When LiPbI3 (P21/m) is calculated with r2SCAN+rVV10, the average electron effective mass is 0.52 m₀.

When K2Cr(CO3)(PO4) (P21/m, No. 11) is calculated with r2SCAN+U, the average electron effective mass is 1.50 m₀.

When C15H12BF4N3O (P-1, No. 2) is calculated with r2SCAN+rVV10, the average electron effective mass is 4.60 m₀.

When C26H20O4 (P-1, No. 2) is calculated with r2SCAN+rVV10, the average electron effective mass is 6.50 m₀.

When Na3Li5Br8 (R-3m) is calculated with r²SCAN, the average electron effective mass is 0.36 m₀.

We ran r2SCAN+rVV10 on C14H10N2O5Zn (P2/c) and found that its average electron effective mass is 3.10 m₀.

We ran r2SCAN+rVV10 on Pu2BrCl8 (P-1, No. 2) and found that its average electron effective mass is 15.00 m₀.

When ErPO4 (erbium phosphate) (I41/amd, No. 141) is calculated with r²SCAN, the average electron effective mass is 1.20 m₀.

We ran r²SCAN on Lu2ZnO4 (C2/m, No. 12) and found that its average electron effective mass is 0.52 m₀.

We ran r²SCAN on Bi2MoO6 (P42/mnm) and found that its average electron effective mass is 0.64 m₀.

When Ac2MgN2I2 (I4/mmm, No. 139) is calculated with r2SCAN+rVV10, the average electron effective mass is 0.52 m₀.

We ran r2SCAN+U on alpha1-chromium(II) diphosphate and found that its average electron effective mass is 30.00 m₀.